First-principles data

Ca2Pd9Sb4 (P-3m1), neutral Pd vacancy (next to 3 Ca, 5 Pd and 3 Sb), 45-atom cell by optB88-vdW → density of states within about 0.4 eV of the Fermi level 0.493 states/eV per atom
CsIBr (Cm, #8) by GGA-PBEsol → bulk modulus 8 GPa
ordered Cd₀.₈₇₅Zn₀.₁₂₅Se₀.₆₂₅Te₀.₃₇₅ (P3m1, #156) by HSE06 hybrid DFT → lattice constant a 4.416 Å, lattice constant c 28.96 Å
PbSn₃Se₄ (Pm, #6) by DFT-LDA → electron effective mass 0.20 m_e